{"compound": "amorphous HfO2-Al2O3-ZrO2 (molar ratio 70.3:9.9:19.8)", "method": "r²SCAN+rVV10", "remark": "a learned potential made the glass", "harmonic vibrational heat capacity per unit mass at 500 K [J/(g K)]": 0.386, "harmonic vibrational heat capacity per unit mass at 600 K [J/(g K)]": 0.400}
{"compound": "amorphous SiO2-Al2O3-SrO (molar ratio 50.6:20.5:28.9)", "method": "r²SCAN+rVV10", "remark": "a learned potential made the glass", "harmonic vibrational heat capacity per unit mass at 100 K [J/(g K)]": 0.249, "harmonic vibrational heat capacity per unit mass at 150 K [J/(g K)]": 0.373, "harmonic vibrational heat capacity per unit mass at 200 K [J/(g K)]": 0.475, "harmonic vibrational heat capacity per unit mass at 250 K [J/(g K)]": 0.559, "harmonic vibrational heat capacity per unit mass at 300 K [J/(g K)]": 0.627, "harmonic vibrational heat capacity per unit mass at 400 K [J/(g K)]": 0.726}
{"compound": "amorphous Si0.45C0.16H0.39 (mass density 2.186 g cm⁻³)", "method": "r²SCAN+rVV10", "remark": "a learned potential made the glass; the alloy has partly unmixed", "harmonic vibrational heat capacity per unit mass at 500 K [J/(g K)]": 1.14, "harmonic vibrational heat capacity per unit mass at 600 K [J/(g K)]": 1.22}
{"compound": "amorphous Fe78Co12B10", "method": "r2SCAN", "remark": "a learned potential made the glass", "harmonic vibrational heat capacity per unit mass at 100 K [J/(g K)]": 0.239, "harmonic vibrational heat capacity per unit mass at 150 K [J/(g K)]": 0.330, "harmonic vibrational heat capacity per unit mass at 200 K [J/(g K)]": 0.381, "harmonic vibrational heat capacity per unit mass at 250 K [J/(g K)]": 0.411, "harmonic vibrational heat capacity per unit mass at 300 K [J/(g K)]": 0.430, "harmonic vibrational heat capacity per unit mass at 400 K [J/(g K)]": 0.451}
{"compound": "amorphous Zr92Hf8 oxide", "method": "r²SCAN+rVV10", "remark": "a learned potential made the glass", "harmonic vibrational heat capacity per unit mass at 100 K [J/(g K)]": 0.167, "harmonic vibrational heat capacity per unit mass at 150 K [J/(g K)]": 0.264, "harmonic vibrational heat capacity per unit mass at 200 K [J/(g K)]": 0.341, "harmonic vibrational heat capacity per unit mass at 250 K [J/(g K)]": 0.396, "harmonic vibrational heat capacity per unit mass at 300 K [J/(g K)]": 0.436, "harmonic vibrational heat capacity per unit mass at 400 K [J/(g K)]": 0.487}
{"compound": "amorphous Te51Sb18Se17Ge14", "method": "r²SCAN+rVV10", "remark": "a learned potential made the glass", "harmonic vibrational heat capacity per unit mass at 100 K [J/(g K)]": 0.179, "harmonic vibrational heat capacity per unit mass at 150 K [J/(g K)]": 0.201, "harmonic vibrational heat capacity per unit mass at 200 K [J/(g K)]": 0.211, "harmonic vibrational heat capacity per unit mass at 250 K [J/(g K)]": 0.216, "harmonic vibrational heat capacity per unit mass at 300 K [J/(g K)]": 0.219, "harmonic vibrational heat capacity per unit mass at 400 K [J/(g K)]": 0.222}
{"compound": "amorphous Hf0.6Sc0.3Al0.1O1.08N0.48", "method": "r²SCAN+rVV10", "remark": "a learned potential made the glass", "harmonic vibrational heat capacity per unit mass at 500 K [J/(g K)]": 0.384, "harmonic vibrational heat capacity per unit mass at 600 K [J/(g K)]": 0.397}
{"compound": "amorphous Zr32Ta27Al26Hf15 oxide", "method": "r²SCAN+rVV10", "remark": "a learned potential made the glass", "harmonic vibrational heat capacity per unit mass at 100 K [J/(g K)]": 0.145, "harmonic vibrational heat capacity per unit mass at 150 K [J/(g K)]": 0.225, "harmonic vibrational heat capacity per unit mass at 200 K [J/(g K)]": 0.290, "harmonic vibrational heat capacity per unit mass at 250 K [J/(g K)]": 0.340, "harmonic vibrational heat capacity per unit mass at 300 K [J/(g K)]": 0.378, "harmonic vibrational heat capacity per unit mass at 400 K [J/(g K)]": 0.427}
{"compound": "amorphous SiO2-B2O3-K2O (molar ratio 66.7:30:3.3)", "method": "r²SCAN+rVV10", "remark": "a learned potential made the glass; the cells have voids", "harmonic vibrational heat capacity per unit mass at 100 K [J/(g K)]": 0.308, "harmonic vibrational heat capacity per unit mass at 150 K [J/(g K)]": 0.455, "harmonic vibrational heat capacity per unit mass at 200 K [J/(g K)]": 0.582, "harmonic vibrational heat capacity per unit mass at 250 K [J/(g K)]": 0.692, "harmonic vibrational heat capacity per unit mass at 300 K [J/(g K)]": 0.787, "harmonic vibrational heat capacity per unit mass at 400 K [J/(g K)]": 0.940}
{"compound": "amorphous Si0.8Mg0.2O1.4N0.27", "method": "r²SCAN+rVV10", "remark": "a learned potential made the glass", "harmonic vibrational heat capacity per unit mass at 100 K [J/(g K)]": 0.248, "harmonic vibrational heat capacity per unit mass at 150 K [J/(g K)]": 0.407, "harmonic vibrational heat capacity per unit mass at 200 K [J/(g K)]": 0.543, "harmonic vibrational heat capacity per unit mass at 250 K [J/(g K)]": 0.657, "harmonic vibrational heat capacity per unit mass at 300 K [J/(g K)]": 0.751, "harmonic vibrational heat capacity per unit mass at 400 K [J/(g K)]": 0.892}
{"compound": "amorphous Al2O3-doped HfO2 (13.6 mol% Al2O3)", "method": "r²SCAN+rVV10", "remark": "a learned potential made the glass", "harmonic vibrational heat capacity per unit mass at 100 K [J/(g K)]": 0.121, "harmonic vibrational heat capacity per unit mass at 150 K [J/(g K)]": 0.184, "harmonic vibrational heat capacity per unit mass at 200 K [J/(g K)]": 0.236, "harmonic vibrational heat capacity per unit mass at 250 K [J/(g K)]": 0.275, "harmonic vibrational heat capacity per unit mass at 300 K [J/(g K)]": 0.305, "harmonic vibrational heat capacity per unit mass at 400 K [J/(g K)]": 0.344}
{"compound": "amorphous Zr54Ti24Ni22", "method": "r2SCAN", "remark": "a learned potential made the glass", "harmonic vibrational heat capacity per unit mass at 100 K [J/(g K)]": 0.233, "harmonic vibrational heat capacity per unit mass at 150 K [J/(g K)]": 0.282, "harmonic vibrational heat capacity per unit mass at 200 K [J/(g K)]": 0.305, "harmonic vibrational heat capacity per unit mass at 250 K [J/(g K)]": 0.316, "harmonic vibrational heat capacity per unit mass at 300 K [J/(g K)]": 0.322, "harmonic vibrational heat capacity per unit mass at 400 K [J/(g K)]": 0.329}
{"compound": "amorphous In2O3-ZnO-WO3-Ga2O3 (molar ratio 32.9:37.8:22.4:7)", "method": "r²SCAN+rVV10", "remark": "a learned potential made the glass", "harmonic vibrational heat capacity per unit mass at 100 K [J/(g K)]": 0.176, "harmonic vibrational heat capacity per unit mass at 150 K [J/(g K)]": 0.249, "harmonic vibrational heat capacity per unit mass at 200 K [J/(g K)]": 0.305, "harmonic vibrational heat capacity per unit mass at 250 K [J/(g K)]": 0.346, "harmonic vibrational heat capacity per unit mass at 300 K [J/(g K)]": 0.376, "harmonic vibrational heat capacity per unit mass at 400 K [J/(g K)]": 0.415}
{"compound": "amorphous Ta2O5-La2O3 (molar ratio 59:41)", "method": "r²SCAN+rVV10", "remark": "a learned potential made the glass", "harmonic vibrational heat capacity per unit mass at 100 K [J/(g K)]": 0.140, "harmonic vibrational heat capacity per unit mass at 150 K [J/(g K)]": 0.199, "harmonic vibrational heat capacity per unit mass at 200 K [J/(g K)]": 0.244, "harmonic vibrational heat capacity per unit mass at 250 K [J/(g K)]": 0.277, "harmonic vibrational heat capacity per unit mass at 300 K [J/(g K)]": 0.301, "harmonic vibrational heat capacity per unit mass at 400 K [J/(g K)]": 0.332}
{"compound": "amorphous Co41B24Ta20Fe15", "method": "r2SCAN", "remark": "a learned potential made the glass", "harmonic vibrational heat capacity per unit mass at 500 K [J/(g K)]": 0.327, "harmonic vibrational heat capacity per unit mass at 600 K [J/(g K)]": 0.333}
{"compound": "amorphous Fe60Ti19B14Si7", "method": "r2SCAN", "remark": "a learned potential made the glass", "harmonic vibrational heat capacity per unit mass at 100 K [J/(g K)]": 0.248, "harmonic vibrational heat capacity per unit mass at 150 K [J/(g K)]": 0.350, "harmonic vibrational heat capacity per unit mass at 200 K [J/(g K)]": 0.411, "harmonic vibrational heat capacity per unit mass at 250 K [J/(g K)]": 0.448, "harmonic vibrational heat capacity per unit mass at 300 K [J/(g K)]": 0.472, "harmonic vibrational heat capacity per unit mass at 400 K [J/(g K)]": 0.499}
{"compound": "amorphous S50Te44Ge6", "method": "r²SCAN+rVV10", "remark": "a learned potential made the glass", "harmonic vibrational heat capacity per unit mass at 500 K [J/(g K)]": 0.317, "harmonic vibrational heat capacity per unit mass at 600 K [J/(g K)]": 0.320}
{"compound": "amorphous Fe73B17Cr10", "method": "r2SCAN", "remark": "a learned potential made the glass", "harmonic vibrational heat capacity per unit mass at 500 K [J/(g K)]": 0.493, "harmonic vibrational heat capacity per unit mass at 600 K [J/(g K)]": 0.500}
{"compound": "amorphous HfO2-Sc2O3 (molar ratio 76.5:23.5)", "method": "r²SCAN+rVV10", "remark": "a learned potential made the glass", "harmonic vibrational heat capacity per unit mass at 100 K [J/(g K)]": 0.134, "harmonic vibrational heat capacity per unit mass at 150 K [J/(g K)]": 0.208, "harmonic vibrational heat capacity per unit mass at 200 K [J/(g K)]": 0.266, "harmonic vibrational heat capacity per unit mass at 250 K [J/(g K)]": 0.309, "harmonic vibrational heat capacity per unit mass at 300 K [J/(g K)]": 0.340, "harmonic vibrational heat capacity per unit mass at 400 K [J/(g K)]": 0.379}
{"compound": "amorphous Sn78Ga13Zn9 oxide", "method": "r²SCAN+rVV10", "remark": "a learned potential made the glass", "harmonic vibrational heat capacity per unit mass at 500 K [J/(g K)]": 0.461, "harmonic vibrational heat capacity per unit mass at 600 K [J/(g K)]": 0.477}
{"compound": "amorphous Si92O8 (mass density 2.261 g cm⁻³)", "method": "r²SCAN+rVV10", "remark": "a learned potential made the glass", "harmonic vibrational heat capacity per unit mass at 100 K [J/(g K)]": 0.298, "harmonic vibrational heat capacity per unit mass at 150 K [J/(g K)]": 0.466, "harmonic vibrational heat capacity per unit mass at 200 K [J/(g K)]": 0.589, "harmonic vibrational heat capacity per unit mass at 250 K [J/(g K)]": 0.673, "harmonic vibrational heat capacity per unit mass at 300 K [J/(g K)]": 0.731, "harmonic vibrational heat capacity per unit mass at 400 K [J/(g K)]": 0.800}
{"compound": "amorphous Hf0.73Al0.27O1.43N0.29", "method": "r²SCAN+rVV10", "remark": "a learned potential made the glass", "harmonic vibrational heat capacity per unit mass at 500 K [J/(g K)]": 0.363, "harmonic vibrational heat capacity per unit mass at 600 K [J/(g K)]": 0.377}
{"compound": "amorphous Si0.63La0.37O1.1N0.47", "method": "r²SCAN+rVV10", "remark": "a learned potential made the glass", "harmonic vibrational heat capacity per unit mass at 100 K [J/(g K)]": 0.187, "harmonic vibrational heat capacity per unit mass at 150 K [J/(g K)]": 0.277, "harmonic vibrational heat capacity per unit mass at 200 K [J/(g K)]": 0.350, "harmonic vibrational heat capacity per unit mass at 250 K [J/(g K)]": 0.409, "harmonic vibrational heat capacity per unit mass at 300 K [J/(g K)]": 0.457, "harmonic vibrational heat capacity per unit mass at 400 K [J/(g K)]": 0.527}
{"compound": "amorphous P10As5Te50S35", "method": "r²SCAN+rVV10", "remark": "a learned potential made the glass", "harmonic vibrational heat capacity per unit mass at 500 K [J/(g K)]": 0.295, "harmonic vibrational heat capacity per unit mass at 600 K [J/(g K)]": 0.298}
{"compound": "amorphous Al0.36Si0.34Y0.3O1.41N0.17", "method": "r²SCAN+rVV10", "remark": "a learned potential made the glass", "harmonic vibrational heat capacity per unit mass at 100 K [J/(g K)]": 0.215, "harmonic vibrational heat capacity per unit mass at 150 K [J/(g K)]": 0.343, "harmonic vibrational heat capacity per unit mass at 200 K [J/(g K)]": 0.448, "harmonic vibrational heat capacity per unit mass at 250 K [J/(g K)]": 0.534, "harmonic vibrational heat capacity per unit mass at 300 K [J/(g K)]": 0.602, "harmonic vibrational heat capacity per unit mass at 400 K [J/(g K)]": 0.698}
{"compound": "amorphous HfO2-La2O3-SrO-SiO2 (molar ratio 64.4:13:12.4:10.2)", "method": "r²SCAN+rVV10", "remark": "a learned potential made the glass", "harmonic vibrational heat capacity per unit mass at 100 K [J/(g K)]": 0.140, "harmonic vibrational heat capacity per unit mass at 150 K [J/(g K)]": 0.201, "harmonic vibrational heat capacity per unit mass at 200 K [J/(g K)]": 0.247, "harmonic vibrational heat capacity per unit mass at 250 K [J/(g K)]": 0.281, "harmonic vibrational heat capacity per unit mass at 300 K [J/(g K)]": 0.306, "harmonic vibrational heat capacity per unit mass at 400 K [J/(g K)]": 0.338}
{"compound": "amorphous ZrO2-TiO2-HfO2 (39 mol% TiO2 and 10 mol% HfO2, balance ZrO2)", "method": "r²SCAN+rVV10", "remark": "a learned potential made the glass", "harmonic vibrational heat capacity per unit mass at 500 K [J/(g K)]": 0.577, "harmonic vibrational heat capacity per unit mass at 600 K [J/(g K)]": 0.597}
{"compound": "amorphous Hf54Si24La11Ti11 oxide", "method": "r²SCAN+rVV10", "remark": "a learned potential made the glass", "harmonic vibrational heat capacity per unit mass at 500 K [J/(g K)]": 0.412, "harmonic vibrational heat capacity per unit mass at 600 K [J/(g K)]": 0.429}
{"compound": "amorphous Ni54Ti27Zr19", "method": "r2SCAN", "remark": "a learned potential made the glass", "harmonic vibrational heat capacity per unit mass at 500 K [J/(g K)]": 0.393, "harmonic vibrational heat capacity per unit mass at 600 K [J/(g K)]": 0.396}
{"compound": "amorphous Fe65B17P13Zr5", "method": "r2SCAN", "remark": "a learned potential made the glass", "harmonic vibrational heat capacity per unit mass at 100 K [J/(g K)]": 0.238, "harmonic vibrational heat capacity per unit mass at 150 K [J/(g K)]": 0.335, "harmonic vibrational heat capacity per unit mass at 200 K [J/(g K)]": 0.394, "harmonic vibrational heat capacity per unit mass at 250 K [J/(g K)]": 0.432, "harmonic vibrational heat capacity per unit mass at 300 K [J/(g K)]": 0.457, "harmonic vibrational heat capacity per unit mass at 400 K [J/(g K)]": 0.486}
{"compound": "amorphous Y2O3-SiO2-B2O3-Al2O3 (molar ratio 26.9:46.2:20.8:6.2)", "method": "r²SCAN+rVV10", "remark": "a learned potential made the glass", "harmonic vibrational heat capacity per unit mass at 500 K [J/(g K)]": 0.753, "harmonic vibrational heat capacity per unit mass at 600 K [J/(g K)]": 0.796}
{"compound": "amorphous Sn50Ge30Zn20 oxide", "method": "r²SCAN+rVV10", "remark": "a learned potential made the glass", "harmonic vibrational heat capacity per unit mass at 100 K [J/(g K)]": 0.177, "harmonic vibrational heat capacity per unit mass at 150 K [J/(g K)]": 0.264, "harmonic vibrational heat capacity per unit mass at 200 K [J/(g K)]": 0.331, "harmonic vibrational heat capacity per unit mass at 250 K [J/(g K)]": 0.383, "harmonic vibrational heat capacity per unit mass at 300 K [J/(g K)]": 0.422, "harmonic vibrational heat capacity per unit mass at 400 K [J/(g K)]": 0.472}